## wurtzite AlN, N vacancy paired with H in an interstitial position, charge 0
r²SCAN results
remark: such values missed their lab check, which had only other elements
initial-state Al 2p BE shift vs. the perfect crystal (avg. of 2 atoms, 1.6 Å from defect center): 0.41 eV
initial-state Al 2p BE shift vs. the perfect crystal (avg. of 2 atoms, 2.5 Å from defect center): 0.36 eV
initial-state Al 2p core-level binding energy shift relative to the pristine crystal for an atom 2.7 Å from the defect center: 0.04 eV
initial-state Al 2p core-level binding energy shift relative to the pristine crystal for an atom 2.8 Å from the defect center: 0.03 eV
initial-state Al 2p BE shift vs. the perfect crystal (avg. of 2 atoms, 3.6 Å from defect center): -0.01 eV

## α-Al2O3 (space group No. 167), Al-site C paired with an O self-interstitial, charge -1
r²SCAN results
remark: such values missed their lab check, which had only other elements
Al 2p BE(defective) − BE(pristine), initial state only, single atom, higher-valued of 2 kinds of site at 3.2 Å from the defect centre: 0.12 eV